DFT results

Formula  Space group  Functional  Result  observed
ScMo₂B₄P  P-6m2, #187  r²SCAN  density 6.17 g/cm³; cohesive energy 6.11 eV/atom; states at Fermi level 0.304 per eV per atom  -
iron monoaluminide  P2₁3, #198  revTPSS  density 5.49 g/cm³; states at Fermi level 0.83 per eV per atom  FeAl (Pm-3m): density 5.6 g/cm³
niobium dioxide  C2/m, #12  r²SCAN  density 5.11 g/cm³; energy above competing phases 47 meV/atom; cohesive energy 6.78 eV/atom; states at Fermi level 0.14 per eV per atom  NbO2 (I41/a): density 5.9 g/cm³ (single crystal, 293 K); NbO2 (tetragonal, I41/a): cohesive energy 6.9272 eV per atom (0 K)
Nb3C2N  P-3m1  r²SCAN  density 7.90 g/cm³; energy above competing phases 71 meV/atom; cohesive energy 7.36 eV/atom; states at Fermi level 0.38 per eV per atom  -
Hf2Ti2N3  C2/m  r²SCAN  density 9.78 g/cm³; energy above competing phases 0 meV/atom; cohesive energy 6.95 eV/atom; states at Fermi level 0.42 per eV per atom  -
Rb2GeSbS4I  P21  r2SCAN+rVV10  density 3.62 g/cm³; energy above competing phases 15 meV/atom; cohesive energy 3.39 eV/atom  -
ReTcO₆  P4/mmm, #123  r²SCAN  density 6.02 g/cm³; energy above competing phases 3 meV/atom; cohesive energy 5.44 eV/atom; states at Fermi level 0.25 per eV per atom  -
Cu₂Mg₂CdTe₄  P-3m1, #164  r2SCAN+rVV10  density 6.16 g/cm³; energy above competing phases 98 meV/atom; cohesive energy 3.08 eV/atom  -
MgMnNi4Ge2  Fd-3m  r²SCAN  density 7.80 g/cm³; energy above competing phases 76 meV/atom; cohesive energy 4.17 eV/atom; states at Fermi level 0.49 per eV per atom  -
InGaO₃  R3c, #161  r²SCAN  density 7.03 g/cm³; energy above competing phases 45 meV/atom; cohesive energy 4.68 eV/atom  -
CaV2O4  C2221  r2SCAN+U  density 4.62 g/cm³; energy above competing phases 9 meV/atom  -
Ni₂Be₃Si  P31m, #157  r²SCAN  density 5.14 g/cm³; cohesive energy 4.57 eV/atom; states at Fermi level 0.201 per eV per atom  -
GeSi₉C₁₀  Pmm2, #25  r²SCAN  density 3.53 g/cm³; energy above competing phases 40 meV/atom; cohesive energy 6.33 eV/atom  -
Li₄Bi₂O  I4/mmm, #139  vdW-DF3-opt2  density 6.33 g/cm³; energy above competing phases 193 meV/atom; states at Fermi level 0.20 per eV per atom  -
TiMoSi₄  Cccm, #66  r²SCAN  density 5.22 g/cm³; cohesive energy 5.26 eV/atom; states at Fermi level 0.476 per eV per atom  -
ScGaAl₂  P4/mmm, #123  r²SCAN  density 4.16 g/cm³; energy above competing phases 0 meV/atom; cohesive energy 4.01 eV/atom; states at Fermi level 0.30 per eV per atom  -